BTaO4 [F-43m] | WC (remark: doubtful) | me* 5.83 m_e
Mo2SiP [P4mm] | PET-OMat-S (machine-learned potential) | bulk modulus B0 213 GPa
ordered BaSe₀.₈Te₀.₂ [I4/m, #87], with the lattice vectors of Sr₅Se₄Te | r2SCAN meta-GGA (remark: without LO-TO splitting) | ω_max(Γ) 178 cm-1
Na₂Cu₂ZrO₄ [C2/m, #12] | HSE06 hybrid DFT (remark: without LO-TO splitting) | ω_max(Γ) 751 cm-1
MgScPtRh [F-43m, #216] | PET-OMAD-S (machine-learned potential) | atomic volume 15.7 Å³ per atom
InGaAlBAs4 [I-4] | GGA-PBEsol | isotropic aggregate VS 2.973 km s⁻¹ | Debye characteristic temperature from elastic data 355.1 K
Cs3CuF6 [P-1], at 4 GPa | GGA-PBEsol | lowest Γ-point phonon frequency excluding acoustic modes (imaginary reported as negative) 46.63 cm-1
ScInAl₂N₄ [P2/m, #10] | MS2 | direction-averaged hole mass mh (harmonic mean) 0.569 m_e
SrLaAg₂Sb₂ [P-3m1, #164] | OFR2 | atomic volume 27.0 Å³ per atom
PdCu₂Ag [P4/mmm, #123] | GGA-PBEsol (remark: doubtful: differences from other cells or methods may come from unequal k-meshes, smearings or other settings) | αV/3 (300 K) 13.47 ppm/°C | Gruneisen gamma at 300 K 2.179
In₃Ga₂Sb₃Te₃ [Pmm2, #25] | r2SCAN meta-GGA | direction-averaged hole mass mh (harmonic mean) 0.331 m_e | highest Γ-point phonon frequency of the simulation cell 213.4 cm-1 | ΔE_mix vs. Pmm2 Ga₅Sb₃Te₃ and Pmm2 In₅Sb₃Te₃ 3.770 meV/atom
NbNi [P2₁/m, #11] | PET-OMat-S (machine-learned potential) | G_Hill 58.78 GPa | Hill-averaged Young's modulus 159.3 GPa | polycrystalline Poisson's ratio ν (Hill average) 0.355 | longitudinal sound speed in the polycrystalline material 5.467 km s⁻¹ | isotropic aggregate VS 2.595 km s⁻¹ | Debye characteristic temperature from elastic data 357.1 K [measured: NbNi (amorphous): Young's modulus 129 GPa]